Computed values

r2SCAN meta-GGA gives Na migration by the vacancy mechanism in Al in Fm-3m (on Al's site, paired with a vacancy of Al) (remark: this method missed its lab check on differences between solutes) an activation energy of diffusion with equilibrium vacancies of 1.32 eV and an activation energy of diffusion at a fixed vacancy concentration of 0.59 eV.
LC-ωPBE-D3(BJ)/SMD//B3LYP-D4 gives the aqueous cleavage of the Si-N bond of Si(OH)3-NH2 (a cluster model of silicon nitride) by HF (6 further explicit waters, etchant at 1 mol/L, associative path) (remark: this method missed its lab check) a Gibbs energy of the reactant complex relative to the separated reactants (25 °C) of -9.5 kJ/mol, a Gibbs energy of the first transition state relative to the separated reactants (Si-F forms, 25 °C) of 24.0 kJ/mol, a Gibbs energy of the intermediate relative to the separated reactants (adduct, 25 °C) of -39.7 kJ/mol, a Gibbs energy of the second transition state relative to the separated reactants (Si-N breaks and H transfer, 25 °C) of -15.1 kJ/mol and a Gibbs energy of the product complex relative to the separated reactants (25 °C) of -40.2 kJ/mol.
HSE06 hybrid DFT predicts that an O vacancy with 2 neighboring O replaced by 2 N, near the a-SiO<sub>2</sub>/a-InGaZnO<sub>4</sub> interface (in the amorphous SiO<sub>2</sub>, 1.6 Å away from interface 1) (remark: one site in one model) has a net spin moment (charge state +6) of 0.00 μB.
PBEsol ΔSCF on HSE06 geometries predicts that an O atom (bonded to 3 Al at 1.76 to 1.84 Å; 4.5 Å from the defect's centre; 2.4 Å into the amorphous Al2O3 from the interface) at an O vacancy (charge +2; 4.3 Å into the amorphous Al2O3 from the interface) in a stack of Al<sub>2</sub>O<sub>3</sub> layer on the (001) surface of silicon (remark: atoms' shifts narrowly missed their lab check; one small model of the interface; includes a wider rearrangement of the stack; an unsure alignment) has a core-level O 1s binding-energy shift (relative to the same atom without the defect) of 0.88 eV, an initial-state part of the O 1s shift (relative to the same atom without the defect) of 0.87 eV and a final-state (screening) part of the O 1s shift (relative to the same atom without the defect) of 0.01 eV.
B3LYP-D4/C-PCM predicts that the reaction of the F⁻ anion with Ti(OH)<sub>3</sub>–OTi(OH)<sub>3</sub> (model compound for TiO<sub>2</sub>) that cleaves the Ti–O linkage in water (1 M etchant, 4 more waters treated explicitly, bond from the metal to the incoming group forms first) (remark: this method missed its lab check; the metal has fewer neighbors than in many solids, so may react far more easily than its film; the metal may hold too few waters; ωB97M-V's barriers on metals are below measured ones; forms with a further bridge, which can be much lower, were left out) has a Gibbs energy rise at 25 °C (between the two points that set ωB97M-V's barrier) of 43.9 kJ/mol.
r2SCAN meta-GGA gives Ta-doped Σ9 (221)[1-10] symmetric tilt grain boundary of fcc Rh (solute swapped for a Rh atom 2.4 Å from the plane of the boundary, one per 0.87 nm² of boundary area) (remark: this method missed its lab check) a segregation energy from a substitutional site in bulk Rh (negative if bound) of 0.20 eV.
HSE06-D3(BJ)//r2SCAN+rVV10 with a CCSD(T) cluster correction gives the etch step (*O)2SiF2 + Cl(g) → (*O)SiClF2 + *O• (Cl• breaking the Si-O back bond, from the Si side; once the site has reacted with 1 HF) on crystalline SiO<sub>2</sub> in the α-cristobalite form, (101) face, with 4.9 F atoms/nm² (1.63 nm² surface cell) (remark: this method missed its lab check on barriers; semilocal DFT tends to lower or remove radicals' barriers) an activation barrier (from the adsorbed state) of 2.06 eV, a reverse barrier of 0.70 eV and an overall barrier (largest rise from any state to a later one) of 2.06 eV.
LAK on r2SCAN geometries predicts that an O atom (bonded to 1 Ga and 2 Zn; 3.65 Å from the defect) at an O vacancy holding one H (charge +1; as H on metal; the missing O was bonded to 1 Ga and 2 Zn; nearest metals Ga at 1.9 Å, Zn at 1.9 Å, Zn at 2.5 Å, Ga at 3.3 Å and Zn at 3.4 Å) in amorphous InGaZnO_x (In/Ga/Zn molar ratio 1/1/2) (remark: such values missed their lab check; a learned potential made the glass) has a quadrupole coupling C_Q of ¹⁷O of -3.09 MHz.
RPBE//rev-vdW-DF2 predicts that the reaction Mo(CH3C(CH2)(CH3)N)((CH3)3CN)* → Mo((CH3)3CN)* + CH3C(CH2)(CH3)N* on Si-terminated Mo5Si3(110) has an activation barrier from the adsorbed reactant of 1.24 eV.
HSE06 ΔSCF on r2SCAN geometries gives silicon at the zirconium position next to scandium at the zirconium position (SiZr–ScZr) in m-ZrO<sub>2</sub> (charge -1, atom: O with 1 Si at 1.65 Å, 1 Zr at 2.22 Å and 1 Sc at 2.31 Å, 1.7 Å from the defect) (remark: such values missed their lab check) a core-level O 1s binding-energy shift (relative to the same site in the perfect crystal) of 0.47 eV and a core-level O 1s binding-energy shift (relative to the mean over O's sites in the perfect crystal) of 0.22 eV.
BEEF-vdW on rescaled rev-vdW-DF2 geometries predicts that subsurface interstitial H under the Al-terminated Al3Ti(110) surface (the most weakly bound atom of an adsorbed layer of 10.0 H atoms/nm² (7 per cell), with the others left on the surface, most stable site up to 2.15 Å deep) (remark: the same calculation in rev-vdW-DF2 missed its lab check on pure metals) has an energy relative to H on the surface of 0.37 eV.
r2SCAN meta-GGA gives a Ga atom (bonded to 4 O; 3.84 Å from the defect) at an O vacancy holding one H (charge +1; as H on metal; the missing O was bonded to 2 Ga and 1 Zn; nearest metals Ga at 1.8 Å, Zn at 2.0 Å, Ga at 3.1 Å, Ga at 3.5 Å and Zn at 3.6 Å) in amorphous Ga-Zn oxide (Ga:Zn = 1:1) (remark: such values missed their lab check; a learned potential made the glass) a quadrupole coupling C_Q of ⁷¹Ga of 17.4 MHz and a field-gradient asymmetry η of 0.17.
ωB97M-V//ωB97X-D3(BJ) predicts that the gas-phase dissociative ionization e⁻ + SbH(iPr)2 → Sb(iPr)2 + H⁺ + 2 e⁻ (remark: not checked against measurements) has a thermochemical threshold energy at 0 K of 16.28 eV.
RPBE-D3(0) on r2SCAN+rVV10 geometries gives one C atom on free-standing graphene with a four-atom hole (one C and its three neighbours) (landing-site geometry) (remark: bonds of the sheet break open) a net spin moment of 1 μB.
RPBE on r2SCAN geometries gives vacancy-mediated iridium diffusion in orthorhombic ZrSi<sub>2</sub> in Cmcm (substitutional on the Si site, bound to V_Si, lattice parameters c < a < b) (remark: not checked against measurements) a solute-vacancy binding energy (positive if they attract) of -0.22 eV.
HSE06 hybrid DFT predicts that interstitial O atom in the vicinity of the a-HfO<sub>2</sub>/a-InGaZn<sub>4</sub>O<sub>7</sub> interface (2.4 Å from interface 1 in a-HfO<sub>2</sub>, coordinated by 3 Hf and 1 O in the +2 charge state and by 4 Hf in the -2 charge state) (remark: one site in one model; a metastable level; includes a wider rearrangement of the stack; the defect moves or rebonds away from this site; not converged with the cell's size; this method missed its lab check; includes rebonding) has a vertical level above valence band of amorphous InGaZn4O7 (charge -1 to -2) of 3.11 eV, a relaxation energy after the vertical transition (charge -1 to -2) of 1.79 eV and a mass-weighted displacement ΔQ between the charge states (-1/-2) of 6.4 amu^½ Å.
r2SCAN meta-GGA gives CoAl in Pm-3m (under a constant hydrostatic pressure of 8 GPa, in shear on (110) along [001], other stresses relaxed, stress and strain counted from the hydrostatic state) (remark: run without spin, though a magnetic state lies lower at the highest stress) a true shear stress (at 21% shear strain) of 27.6 GPa, a true shear stress (at 24.5% shear strain) of 29.0 GPa, a true shear stress (at 28% shear strain) of 29.6 GPa, a true shear stress (at 31.5% shear strain) of 29.2 GPa and a true shear stress (at 35% shear strain) of 28.2 GPa.
r2SCAN meta-GGA gives a Zn atom (bonded to 4 O; 3.99 Å from the defect) at an O vacancy (charge +2; the missing O was bonded to 2 In and 2 Zn; nearest metals In at 2.2 Å, Zn at 2.3 Å, Zn at 2.5 Å, In at 2.7 Å and Zn at 2.9 Å) in amorphous In-Zn mixed oxide with a molar In-to-Zn ratio of 1:1 (remark: such values missed their lab check; a learned potential made the glass; includes a lasting rearrangement of the glass) a quadrupole coupling C_Q of ⁶⁷Zn of 16.7 MHz and a field-gradient asymmetry η of 0.73.
HSE06 hybrid DFT gives Ta on Zn's site in zinc-blende ZnS in F-43m (with the pure elements as reservoirs) (remark: a hybrid suits this metal reservoir poorly; not checked against measurements) a formation energy with Fermi level in mid gap of 2.12 eV, a most stable charge with Fermi level in mid gap of 1 e, a formation energy with Fermi level at valence band top (charge +3) of -1.46 eV, a formation energy with Fermi level at valence band top (charge +2) of -0.79 eV, a formation energy with Fermi level at valence band top (charge +1) of 0.43 eV and a formation energy with Fermi level at valence band top (charge 0) of 3.38 eV.
DD-PBE0 on HSE06 geometries gives Ca on Ga's site next to interstitial Li in wurtzite GaN in P63mc (charge +1, spin 1/2, about Cs symmetry, nucleus: Ga with 4 N at 1.91 to 2.00 Å, 2.0 Å from the atom with the most spin) (remark: the isotropic part lacks core polarization) an isotropic ⁶⁹Ga hyperfine coupling a of -65.1 MHz and an axial ⁶⁹Ga hyperfine coupling b (A∥ = a + 2b) of -2.26 MHz.
r2SCAN meta-GGA gives an O atom (neighbours Ga at 1.86 Å (which has 4 O), Ga at 1.89 Å (4 O), Zn at 1.99 Å (4 O); 2.47 Å from the defect) at an O vacancy (charge +2; the missing O was bonded to 2 Ga and 1 Zn; nearest metals Zn at 2.1 Å, Ga at 2.4 Å, Ga at 2.6 Å, Ga at 2.9 Å and Ga at 3.2 Å) in amorphous Ga-Zn oxide (Ga:Zn = 5:1) (remark: not checked against measurements; a learned potential made the glass; without the cell's charged background, about 0.2 eV higher per unit of positive charge; with the core hole its sign may differ) an initial-state O 1s binding-energy shift (relative to its element's mean in the defect-free film) of 0.56 eV and an initial-state O 1s binding-energy shift (relative to the same atom without the defect) of 0.55 eV.
HSE06 ΔSCF on r2SCAN geometries gives chlorine at the carbon position next to beryllium at the silicon position (ClC–BeSi) in 4H-SiC in P6<sub>3</sub>mc (4H polytype, charge -1, on the Si site with 4 C at 1.88 to 1.89 Å and the C site with 4 Si at 1.88 to 1.90 Å, atom: Be with 3 C at 1.81 Å and 1 Cl at 2.22 Å, part of the defect) (remark: such values missed their lab check, which had only other elements) a core-level Be 1s binding-energy shift (relative to Be on Si's site at charge -2) of 1.18 eV.
LAK on r2SCAN geometries gives a Ga atom (bonded to 4 O at 1.84 to 1.93 Å) in amorphous In-Ga-Zn oxide (In:Ga:Zn = 2:3:1) (defect-free, quenched sample 6) (remark: such values missed their lab check; a learned potential made the glass) a quadrupole coupling C_Q of ⁷¹Ga of 25.4 MHz.
a mean-field microkinetic model on optB88-vdW//rev-vdW-DF2 (worse than guessing on published processes) predicts that the Ir(C<sub>2</sub>H<sub>4</sub>)<sub>2</sub>(acac)/H<sub>2</sub> thermal ALD process for Ir on Ir(100) (doses: 10 Pa for 2 s then 100 Pa for 10 s, with 5 s purges, acac: acetylacetonate) (remark: this model missed its lab check; depends on steps whose barriers are unknown; the precursor already loosens a ligand as it lands; the model has no sink for the precursor's carbon, so any that stays limits growth; no sign that the precursor is stable) has a highest temperature of the ALD window (scanned from 50 to 400 °C) of 400 °C.